Computed values

CsFe$_{2}$SiAs in I4mm, spins alternating (100) planes by PBEsol => magnetic moment per atom 0.00 Bohr magnetons per atom
NaCr4Co3O12 in Im-3 by PBE+U => magnetic moment per atom 0.20 Bohr magnetons per atom
L12 Fe$_{3}$Pt by r2SCAN => magnetic moment per atom 2.34 Bohr magnetons per atom [expt.: saturation moment per atom = 2.24 μB (Cu3Au type, 0 K, ordered state)]
Gd$_{2}$O$_{2}$Se in P$\bar{3}$m1, -2.4% uniaxial strain along [0001] by PBE => magnetic moment per atom 2.80 Bohr magnetons per atom
Fe2Pb in P63/mmc, on the lattice of Fe2Ge by PBEsol => magnetic moment per atom 1.05 Bohr magnetons per atom
V2SbTe in P-6m2, on the lattice of Cr2SbTe by LDA => magnetic moment per atom 0.76 Bohr magnetons per atom
Na$_{2}$NiVO$_{4}$ in C2/m by LDA => magnetic moment per atom 0.25 Bohr magnetons per atom
NdMn$_{2}$Si$_{2}$ in I4/mmm by PBEsol => magnetic moment per atom 1.31 Bohr magnetons per atom [expt.: saturation moment per atom = 1.03 μB (ThCr2Si2 type, powder, 4.2 K, at 20 kOe, Faraday method)]